Formula & Symmetry & System & Theory & Remark & Result \\
\hline
Ba2TlPCl2 & P-6m2 & - & LAK & - & conduction-band effective mass 1.12 m₀ \\
trigonal Hf$_{2}$TaC$_{2}$N & P3m1 & (11-20) facet, 6.4 Å film & DFT (r2SCAN) & - & avg. NN distance r$_{NN}$ 2.113 Å; vertical distance between the film's topmost and bottommost nuclei 4.844 Å; smallest interatomic separation 2.040 Å \\
trigonal NiPt & P3m1 & (11-20) facet, 4.0 Å film & hybrid DFT (HSE06) & - & DOS within ~0.2 eV of E$_{F}$ 0.333 states/eV per atom; spin polarisation in the vicinity of the Fermi level -19.75 %; max. atomic spin moment m$_{s}$ 1.422 Bohr magnetons \\
monoclinic In$_{3}$GaN$_{4}$ & Cm & - & hybrid DFT (HSE06) & - & calculated maximum bandgap in the neighbourhood of the Fermi energy 1.061 eV; calculated occupied-unoccupied gap 1.061 eV \\
orthorhombic Rb$_{2}$TlBr$_{3}$ & Immm & - & hybrid DFT (HSE06) & - & average volume per atom 41.0 Å^3/atom \\
tetragonal Cs$_{2}$AgCuBr$_{5}$Cl & I4mm & - & hybrid DFT (HSE06) & doubtful & calculated energy band gap 0.42 eV \\
orthorhombic SnSi$_{3}$ & Imm2 & (010) facet, 13.2 Å film, hydrogen-capped & DFT (r2SCAN) & - & electron affinity (EA) 3.89 eV \\
tetragonal YNbSi & I4/mmm & - & PET-OMat-S (machine-learned potential) & - & arithmetic mean of the Voigt and Reuss shear moduli 46.95 GPa; isotropic Young's modulus in the Voigt–Reuss–Hill (VRH) scheme 122.1 GPa; second-order elastic constant C$_{11}$ 143.6 GPa; second-order elastic constant C$_{12}$ 115.2 GPa; second-order elastic constant C$_{13}$ 57.59 GPa; second-order elastic constant C$_{33}$ 173.6 GPa \\
monoclinic Y$_{8}$InGa$_{3}$O$_{2}$ & Pm & - & DFT (r2SCAN) & - & average volume per atom 25.0 Å^3/atom \\
orthorhombic Cs$_{2}$CuNbS$_{4}$ & Fddd & - & PET-OMat-S (machine-learned potential) & - & average volume per atom 32.3 Å^3/atom \\
tetragonal Sr$_{2}$MgAg & P4/mmm & (110) facet, 11.1 Å film & DFT (r2SCAN) & - & work function 2.60 eV \\
monoclinic Si$_{4}$CGe$_{3}$ & Cm & - & DFT (r2SCAN) & - & K$_{0}$ 99 GPa \\
CuGaSn2O6 & R3 & - & TM & doubtful: the average over energy may be far from the value at the Fermi level itself, and can even change the other way & DOS within ~0.4 eV of E$_{F}$ 0.617 states/eV per atom \\
monoclinic BaN$_{3}$Cl & P2$_{1}$/m & - & LAK & - & E$_{onset}$ (α = 10 μm⁻¹) 5.052 eV; 589 nm reflectivity 10.14 %; refractive index n (λ = 589 nm) 1.934; 589 nm extinction coefficient 0.000; refractive index n (λ = 193 nm) 1.442; 193 nm extinction coefficient 1.390 \\
Hf2Nb2CN3 & P2/m & neutral N-on-C antisite, 32-atom cell & DFT-PBEsol & - & DOS within ~0.4 eV of E$_{F}$ 0.379 states/eV per atom \\
orthorhombic Zr$_{3}$N$_{2}$ & Immm & (100) facet, 9.8 Å film & HISS & - & calculated energy band gap 0.00 eV \\
CsAuTe2Se & C2/c & neutral Te vacancy, 40-atom cell, from the pure elements & hybrid DFT (HSE06) & doubtful: it includes the strain energy of another functional's geometry & ΔE$_{f}$ 0.32 eV \\
orthorhombic Ba$_{2}$MgAsSb & Cmc2$_{1}$ & (100) facet, 9.5 Å film & DFT (r2SCAN) & - & calculated E$_{g}$^dir 1.024 eV \\
Ca5Bi2O2 & P4/mmm & - & SCAN & - & formation enthalpy -1.97 eV/atom \\
trigonal Ba$_{6}$Pd$_{2}$Zn & P-31m & - & DFT-PBEsol & - & average volume per atom 44.4 Å^3/atom \\
Cu2MoCl6 & R-3 & sheet, 2 layers & rev-vdW-DF2 & - & magnetic moment per atom 0.22 μ_B/atom \\
orthorhombic TaRhSi & Pnma & - & DFT (LDA) & - & DOS within ~0.4 eV of E$_{F}$ 0.354 states/eV per atom \\
rhombohedral Sr$_{3}$Pd$_{7}$Al$_{2}$ & R-3m & - & PET-OMat-S (machine-learned potential) & - & arithmetic mean of the Voigt and Reuss shear moduli 32.04 GPa; isotropic Young's modulus in the Voigt–Reuss–Hill (VRH) scheme 84.66 GPa; second-order elastic constant C$_{11}$ 121.8 GPa; second-order elastic constant C$_{12}$ 54.25 GPa; second-order elastic constant C$_{13}$ 55.99 GPa; second-order elastic constant C$_{33}$ 135.3 GPa \\
Ca2LaZn2Ga2 & R-3m & (11-20) surface, 8.8 Å film & r²SCAN+D3(BJ) & - & work function 3.42 eV \\